We ran r²SCAN+U on RbBa2Cr2F11 (rubidium barium chromium fluoride) in I4/mmm, No. 139 and found that its electron effective mass for density of states calculations is 4.2 m₀, its CB effective density of states at 300 K is 2.2e+20 per cm³, its spacing of the two lowest conduction bands in the spin channel of the CBM is 0.20 eV, its hole effective mass is 45 m₀, its m_dh* is 21 m₀ and its valence band effective density of states N_v at 300 K is 2.4e+21 per cm³.